First-principles data

We ran r²SCAN + one-dimensional multiphonon theory with HSE06 coupling on substitutional boron on the carbon site (BC) in zinc blende SiC (net magnetization 1 μB (q = 0), 0 μB (q = -1)) (remark: other routes probably dominate; such values missed their lab check badly, and real capture can be far faster) and found that its direct multiphonon capture cross-section at 300 K (electron capture at charge 0) is 4.9e-21 cm².

When an antimony-on-gallium antisite defect (SbGa) in zinc blende GaSb (net magnetization 0 μB (q = +2), 1 μB (q = +1)) is calculated with DD-r²SCAN + one-dimensional multiphonon theory with HSE06 coupling (remark: from an extrapolated curve; other routes probably dominate; such values missed their lab check badly, and real capture can be far faster), the direct multiphonon capture cross-section at 300 K (electron capture at charge +2) is 8.9e-19 cm².

We ran r²SCAN + one-dimensional multiphonon theory with HSE06 coupling on P on O's site in β-Ga2O3 [C2/m] (on the O site with 4 Ga neighbours at a mean 2.01 Å, net spin 1 μB at charge +4 and 0 μB at charge +3) (remark: it has rearranged away from the named sites; one charge is never the lowest (negative U); the same atoms are lower as another defect; an unsure charge correction; one vibration describes it poorly; from an extrapolated curve; other routes probably dominate; such values missed their lab check badly, and real capture can be far faster) and found that its direct multiphonon capture cross-section at 300 K (electron capture at charge +4) is 4.7e-16 cm².

When Cr on Hf's site in HfZrO4 [Pc] (net spin 1 μB at charge +1 and 2 μB at charge 0) is calculated with DD-r²SCAN + one-dimensional multiphonon theory with HSE06 coupling (remark: the host also self-traps holes; from an extrapolated curve; such values missed their lab check badly, and real capture can be far faster), the direct multiphonon capture cross-section at 300 K (hole capture at charge 0) is 7.9e-16 cm².

When substitutional chromium on the tin site (CrSn) in cassiterite (SnO2) (net magnetization 2 μB (q = +2), 1 μB (q = +1)) is calculated with HSE06 + one-dimensional multiphonon theory (remark: the spin is unsure; such values missed their lab check badly, and real capture can be far faster), the direct multiphonon capture cross-section at 300 K (hole capture at charge +1) is 3.1e-20 cm², the direct multiphonon capture cross-section at 150 K (hole capture at charge +1) is 7.7e-23 cm², the direct multiphonon capture cross-section at 450 K (hole capture at charge +1) is 4.4e-19 cm², the direct multiphonon capture coefficient at 300 K (hole capture at charge +1) is 3.1e-13 cm³/s and the activation energy of the capture cross-section near 300 K (hole capture at charge +1) is 0.19 eV.

When Cl on O's site in monoclinic ZrO2 [P21/c] (on the O site with 3 Zr neighbours at a mean 2.09 Å, net spin 1 μB at charge +2 and 0 μB at charge +1) is calculated with HISS + one-dimensional multiphonon theory with HSE06 coupling (remark: one charge is never the lowest (negative U); the host also self-traps holes; from an extrapolated curve; such values missed their lab check badly, and real capture can be far faster), the direct multiphonon capture cross-section at 300 K (hole capture at charge +1) is 4.1e-17 cm².

We ran HISS + one-dimensional multiphonon theory with HSE06 coupling on a gallium vacancy defect complexed with substitutional tungsten on the indium site (VGa–WIn) in InGaZnO4 [P2/m] (ordered-cation cell, In site, coordination number 6 (O), d_avg = 2.19 Å, M = 2 μB (q = +2), M = 1 μB (q = +1)) (remark: from an extrapolated curve; such values missed their lab check badly, and real capture can be far faster) and found that its direct multiphonon capture cross-section at 300 K (hole capture at charge +1) is 1.3e-17 cm².

We ran r²SCAN + one-dimensional multiphonon theory with HSE06 coupling on substitutional nickel on the yttrium site (NiY) in cubic Y2O3 [Ia-3] (6-fold O-coordinated Y site, mean distance 2.28 Å, total magnetic moment 0 μB for q = +1 and 1 μB for q = 0) (remark: a lower electronic state was found; the host also self-traps holes; such values missed their lab check badly, and real capture can be far faster) and found that its direct multiphonon capture cross-section at 300 K (hole capture at charge 0) is 2.9e-16 cm².

We ran DD-r²SCAN + one-dimensional multiphonon theory with HSE06 coupling on an oxygen divacancy (VO–VO) in α-Al2O3 [R-3c] (net magnetization 0 μB (q = 0), 1 μB (q = -1)) (remark: such values missed their lab check badly, and real capture can be far faster) and found that its direct multiphonon capture cross-section at 300 K (electron capture at charge 0) is 4e-15 cm².

We ran DD-r²SCAN + one-dimensional multiphonon theory with HSE06 coupling on a zirconium vacancy defect (VZr) in ZrSiO4 [I41/amd] (net magnetization 1 μB (q = +1), 0 μB (q = 0)) (remark: the carrier changes its orbital on the way; from an extrapolated curve; near or past the s-wave limit, so it only shows fast capture; such values missed their lab check badly, and real capture can be far faster) and found that its direct multiphonon capture cross-section at 300 K (hole capture at charge 0) is 2.4e-14 cm².

We ran HSE06 + one-dimensional multiphonon theory on Mg on Ti's site in anatase TiO2 [I41/amd] (net spin 1 μB at charge +1 and 0 μB at charge 0) (remark: the same atoms are lower as another defect; other routes probably dominate; such values missed their lab check badly, and real capture can be far faster) and found that its direct multiphonon capture cross-section at 300 K (electron capture at charge +1) is 4.8e-22 cm², its direct multiphonon capture cross-section at 150 K (electron capture at charge +1) is 1.9e-22 cm², its direct multiphonon capture cross-section at 450 K (electron capture at charge +1) is 1.4e-21 cm², its direct multiphonon capture coefficient at 300 K (electron capture at charge +1) is 6.1e-15 cm³/s and its activation energy of the capture cross-section near 300 K (electron capture at charge +1) is 0.06 eV.

When N on O's site in hexagonal La2O3 [P-3m1] (net spin 1 μB at charge +4 and 2 μB at charge +3, in a metastable form at charge +4) is calculated with HISS + one-dimensional multiphonon theory with HSE06 coupling (remark: may be a broken-symmetry spin state; one charge is never the lowest (negative U); the host also self-traps holes; other routes probably dominate; the repulsion is overstated; such values missed their lab check badly, and real capture can be far faster), the direct multiphonon capture cross-section at 300 K (hole capture at charge +3) is 1.4e-21 cm².

We ran HSE06 + one-dimensional multiphonon theory on Ge on Si's site next to interstitial H in β-Si3N4 [P63/m] (net spin 1 μB at charge 0 and 0 μB at charge -1) (remark: it has rearranged away from the named sites; one charge is never the lowest (negative U); other routes probably dominate; such values missed their lab check badly, and real capture can be far faster) and found that its direct multiphonon capture cross-section at 300 K (hole capture at charge -1) is 6.8e-18 cm², its direct multiphonon capture cross-section at 150 K (hole capture at charge -1) is 4.8e-18 cm², its direct multiphonon capture cross-section at 450 K (hole capture at charge -1) is 1.4e-17 cm², its direct multiphonon capture coefficient at 300 K (hole capture at charge -1) is 7.8e-11 cm³/s and its activation energy of the capture cross-section near 300 K (hole capture at charge -1) is 0.03 eV.

When a selenium interstitial (Se_i) in zinc blende ZnSe (net magnetization 1 μB (q = +1), 0 μB (q = 0)) is calculated with HISS + one-dimensional multiphonon theory with HSE06 coupling (remark: from an extrapolated curve; such values missed their lab check badly, and real capture can be far faster), the direct multiphonon capture cross-section at 300 K (hole capture at charge 0) is 2.5e-16 cm².

When a fluorine interstitial defect complexed with a substitutional tin dopant (F_i–Sn_Si) in diamond cubic Si (total spin moment of 1 μB in the 0 charge state and 0 μB in the -1 charge state, with a metastable structure in the 0 charge state) is calculated with HSE06 + one-dimensional multiphonon theory (remark: one charge is never the lowest (negative U); from an extrapolated curve; near or past the s-wave limit, so it only shows fast capture; such values missed their lab check badly, and real capture can be far faster), the direct multiphonon capture cross-section at 300 K (hole capture at charge -1) is 3e-13 cm², the direct multiphonon capture cross-section at 150 K (hole capture at charge -1) is 4.6e-13 cm², the direct multiphonon capture cross-section at 450 K (hole capture at charge -1) is 2.2e-13 cm², the direct multiphonon capture coefficient at 300 K (hole capture at charge -1) is 4.7e-06 cm³/s and the activation energy of the capture cross-section near 300 K (hole capture at charge -1) is -0.02 eV.

When a hydrogen interstitial defect complexed with substitutional niobium on the hafnium site (H_i–Nb_Hf) in m-HfO2 (total spin moment of 1 μB in the -1 charge state and 2 μB in the -2 charge state, with a metastable structure in the -1 charge state) is calculated with r²SCAN + one-dimensional multiphonon theory with HSE06 coupling (remark: the pair isn't bound at some charges; such values missed their lab check badly, and real capture can be far faster), the direct multiphonon capture cross-section at 300 K (electron capture at charge -1) is 3e-17 cm².

When P on Ge's site next to Sb on Ge's site in diamond-cubic Ge [Fd-3m] (net spin 0 μB at charge +2 and 1 μB at charge +1) is calculated with HSE06 + one-dimensional multiphonon theory (remark: one charge is never the lowest (negative U); the pair isn't bound at some charges; such values missed their lab check badly, and real capture can be far faster), the direct multiphonon capture cross-section at 300 K (hole capture at charge +1) is 3.3e-18 cm², the direct multiphonon capture cross-section at 150 K (hole capture at charge +1) is 1.2e-18 cm², the direct multiphonon capture cross-section at 450 K (hole capture at charge +1) is 4.4e-18 cm², the direct multiphonon capture coefficient at 300 K (hole capture at charge +1) is 6.1e-11 cm³/s and the activation energy of the capture cross-section near 300 K (hole capture at charge +1) is 0.03 eV.

We ran DD-r²SCAN + one-dimensional multiphonon theory with HSE06 coupling on a lithium interstitial defect complexed with substitutional sulfur on the oxygen site (Li_i–S_O) in α-quartz SiO2 [P3221] (net magnetization 0 μB (q = +1), 1 μB (q = 0)) (remark: one charge is never the lowest (negative U); the pair isn't bound at some charges; one vibration describes it poorly; from an extrapolated curve; other routes probably dominate; such values missed their lab check badly, and real capture can be far faster) and found that its direct multiphonon capture cross-section at 300 K (electron capture at charge +1) is 1.2e-18 cm².

When substitutional arsenic on the indium site (AsIn) in zinc blende InP (net magnetization 0 μB (q = +2), 1 μB (q = +1)) is calculated with HISS + one-dimensional multiphonon theory with HSE06 coupling (remark: from an extrapolated curve; other routes probably dominate; such values missed their lab check badly, and real capture can be far faster), the direct multiphonon capture cross-section at 300 K (electron capture at charge +2) is 1.4e-16 cm².

We ran DD-r²SCAN + one-dimensional multiphonon theory with HSE06 coupling on substitutional palladium on the germanium site (PdGe) in rutile GeO2 (net magnetization 0 μB (q = 0), 1 μB (q = -1)) (remark: from an extrapolated curve; such values missed their lab check badly, and real capture can be far faster) and found that its direct multiphonon capture cross-section at 300 K (electron capture at charge 0) is 7.3e-16 cm².

When a nitrogen vacancy defect complexed with substitutional phosphorus on the nitrogen site (VN–PN) in wurtzite GaN (total spin moment of 0 μB in the +1 charge state and 1 μB in the 0 charge state, with a metastable structure in the +1 charge state) is calculated with HISS + one-dimensional multiphonon theory with HSE06 coupling (remark: from an extrapolated curve; other routes probably dominate; such values missed their lab check badly, and real capture can be far faster), the direct multiphonon capture cross-section at 300 K (electron capture at charge +1) is 2.1e-14 cm².

We ran HSE06 + one-dimensional multiphonon theory on an oxygen interstitial defect complexed with a hydrogen interstitial defect (O_i–H_i) in zinc blende Si0.5Ge0.5 (atomically ordered alloy, net magnetization 0 μB/cell (q = +1), 1 μB/cell (q = 0), metastable structure at q = +1) (remark: one charge is never the lowest (negative U); such values missed their lab check badly, and real capture can be far faster) and found that its direct multiphonon capture cross-section at 300 K (hole capture at charge 0) is 7e-14 cm², its direct multiphonon capture cross-section at 150 K (hole capture at charge 0) is 1.3e-13 cm², its direct multiphonon capture cross-section at 450 K (hole capture at charge 0) is 4.7e-14 cm², its direct multiphonon capture coefficient at 300 K (hole capture at charge 0) is 1.2e-06 cm³/s and its activation energy of the capture cross-section near 300 K (hole capture at charge 0) is -0.03 eV.

We ran DD-r²SCAN + one-dimensional multiphonon theory with HSE06 coupling on a substitutional magnesium dopant complexed with a substitutional germanium dopant (MgC–GeC) in cubic diamond (C) (net magnetization 0 μB (q = 0), 1 μB (q = -1)) (remark: it has rearranged away from the named sites; the carrier changes its orbital on the way; from an extrapolated curve; such values missed their lab check badly, and real capture can be far faster) and found that its direct multiphonon capture cross-section at 300 K (electron capture at charge 0) is 1.8e-16 cm².

When Si on Hf's site in HfSiO4 [I41/amd] (net spin 1 μB at charge +1 and 0 μB at charge 0) is calculated with HISS + one-dimensional multiphonon theory with HSE06 coupling (remark: the same atoms are lower as another defect; such values missed their lab check badly, and real capture can be far faster), the direct multiphonon capture cross-section at 300 K (hole capture at charge 0) is 3.6e-15 cm².